{"compound": "grumiplucite (Bi2HgS4)", "space_group": "C2/m", "method": "r2SCAN+rVV10", "K0 [GPa]": 36}